Computed values

| crystal | space group | system | theory | remark | result |
|---|---|---|---|---|---|
| intermetallic ScNi2Pt2Zn | Imm2 | - | DFT-PBEsol | - | density of states within about 0.4 eV of the Fermi energy 0.639 states/eV per atom |
| intermetallic Zn2Ga2Al3 | P-1 | neutral vacant Ga site, periodic cell with 28 atoms | DFT (LDA) | - | density of states within about 0.4 eV of the Fermi energy 0.372 states/eV per atom |
| intermetallic PdAu3 | Pmm2 | neutral antisite Pd on the Au sublattice (site 2 of 3), periodic cell with 32 atoms | DFT-r2SCAN | - | density of states within about 0.4 eV of the Fermi energy 0.364 states/eV per atom |
| intermetallic FeCoPt3Ni4 | Cm | - | DFT-PBEsol | - | density of states within about 0.4 eV of the Fermi energy 1.118 states/eV per atom; near-E_F spin polarization -41.16 %; G_Hill 104.3 GPa; Young's modulus E in the Hill approximation 273.5 GPa; Γ-point frequency of the computational cell's topmost phonon branch 253.2 cm⁻¹; largest local spin magnetic moment μ_spin 2.875 μ_B |
| HfZrAu2Ge4 (hafnium zirconium gold germanide) | P4mm | neutral antisite Au on the Hf sublattice, periodic cell with 32 atoms | DFT-PBEsol | - | density of states within about 0.4 eV of the Fermi energy 0.404 states/eV per atom |
| V2AlC MAX phase | - | Cr incorporated on the vanadium sublattice, 1 of 16 replaced | DFT-PBEsol | - | density of states within about 0.4 eV of the Fermi energy 0.559 states/eV per atom |
| Sr2Au4ZnSi3 | P-4m2 | - | r²SCAN+D3(BJ) | - | density of states within about 0.4 eV of the Fermi energy 0.366 states/eV per atom |
| intermetallic LaRh4Hg | F-43m | - | BEEF-vdW | - | density of states within about 0.4 eV of the Fermi energy 1.370 states/eV per atom |
| intermetallic Ba2Sr3Ca4 | C2/m | - | DFT-r2SCAN | - | density of states within about 0.4 eV of the Fermi energy 1.298 states/eV per atom |
| intermetallic La3Ga3Al8 | Immm | Pb incorporated on the Ga sublattice (12-fold site), 1 of 9 replaced | SG4 | - | density of states within about 0.4 eV of the Fermi energy 0.384 states/eV per atom |
| SrPdAs (strontium palladium arsenide) | P63/mmc | Cd incorporated on the Pd sublattice, 1 of 8 replaced | DFT-PBEsol | - | density of states within about 0.4 eV of the Fermi energy 0.492 states/eV per atom |
| intermetallic Sc2CuGa2 | P4/mbm | neutral vacant Cu site, periodic cell with 30 atoms | DFT-PBEsol | - | density of states within about 0.4 eV of the Fermi energy 0.663 states/eV per atom |
| Ti7BiGa4N4 (titanium bismuth gallium nitride) | P-3m1 | dopants on mutually distant sites | HSE12s | - | density of states within about 0.4 eV of the Fermi energy 0.346 states/eV per atom |
| intermetallic TaPtCu4 | F-43m | - | AM05 | - | density of states within about 0.4 eV of the Fermi energy 0.437 states/eV per atom |
| Ti2TaSb (titanium tantalum antimonide) | P42/mmc | Nb incorporated on the Ta sublattice, 1 of 8 replaced | DFT-PBEsol | - | density of states within about 0.4 eV of the Fermi energy 1.277 states/eV per atom |
| SrRh2P2 (strontium rhodium phosphide) | I4/mmm | - | optB86b-vdW | - | density of states within about 0.4 eV of the Fermi energy 0.667 states/eV per atom |
| intermetallic Mg2Pd2Ag3Au9 | C2 | - | DFT-PBEsol | - | density of states within about 0.4 eV of the Fermi energy 0.335 states/eV per atom; alloy formation enthalpy from the I4/mmm parent compounds MgPdAu6 and MgPdAg6 -10.39 meV per atom |
| Cu | Fm-3m | substitutional Bi atom, 1 of 27 replaced | DFT-r2SCAN | doubtful | density of states within about 0.4 eV of the Fermi energy 0.313 states/eV per atom |
| intermetallic Ru3Ir | P3m1 | Pt incorporated on the Ir sublattice (site 2 of 3), 16.7% Pt substitution | DFT-PBEsol | doubtful: differences from other cells or methods may come from unequal k-meshes, smearings or other settings | density of states within about 0.4 eV of the Fermi energy 0.860 states/eV per atom |
| intermetallic Mg3Au | P63cm | Cu incorporated on the Au sublattice, 1 of 6 replaced | DFT-PBEsol | - | density of states within about 0.4 eV of the Fermi energy 0.315 states/eV per atom |
| Ba2Au3AgGa4 | C222 | Cs substituting for Ba, 1 in 6 | DFT-PBEsol | - | density of states within about 0.4 eV of the Fermi energy 0.531 states/eV per atom |
| Mo3VS4Se4 | Imm2 | W incorporated on the Mo sublattice (next to 4 S and 2 Se), 1 of 6 replaced | rVV10 | - | density of states within about 0.4 eV of the Fermi energy 0.336 states/eV per atom |
| intermetallic Ca2Ni3CuGa4 | P-4m2 | neutral antisite Cu on the Ga sublattice (site 3 of 3), periodic cell with 30 atoms | vdW-DF3-opt1 | - | density of states within about 0.4 eV of the Fermi energy 0.528 states/eV per atom |
| SnGe7 (tin germanide) | Pm | - | DFT-r2SCAN | - | density of states within about 0.4 eV of the Fermi energy 0.053 states/eV per atom |
| LaIr2PdAl4 | R-3m | - | HSE03 | - | density of states within about 0.4 eV of the Fermi energy 0.328 states/eV per atom |
| Fe | Fm-3m | - | optB86b-vdW+SOC | doubtful | density of states within about 0.4 eV of the Fermi energy 1.667 states/eV per atom |
| Pt9Pd2Sb | P4/mmm | neutral Pd-on-Pt antisite (site 4 of 4), 24-atom cell | r²SCAN+D3(BJ)-ATM+SOC | - | density of states within about 0.4 eV of the Fermi energy 1.055 states/eV per atom |
| intermetallic Mn5Al8 | R3m | Cu incorporated on the Al sublattice (next to 8 Al and 4 Mn), 1 of 16 replaced | DFT-PBEsol | doubtful | density of states within about 0.4 eV of the Fermi energy 0.675 states/eV per atom; near-E_F spin polarization -15.81 %; cell spin magnetic moment 4.112 μ_B; largest local spin magnetic moment μ_spin 1.273 μ_B |
| intermetallic Ta3MoZn8 | P3m1 | - | r²SCAN+SOC | - | density of states within about 0.4 eV of the Fermi energy 0.348 states/eV per atom |
| intermetallic Ti5VGa6 | Immm | - | DFT-HSE06 | - | density of states within about 0.4 eV of the Fermi energy 0.423 states/eV per atom |
| NbW4AlN6 (niobium tungsten aluminum nitride) | P3m1 | Mo incorporated on the W sublattice (site 4 of 4), 25% Mo substitution | DFT-HSE06 | - | density of states within about 0.4 eV of the Fermi energy 0.478 states/eV per atom |
| Ga3Al5N7As | Cm | neutral vacant N site (site 1 of 7), periodic cell with 32 atoms | HISS+SOC | - | density of states within about 0.4 eV of the Fermi energy 0.069 states/eV per atom |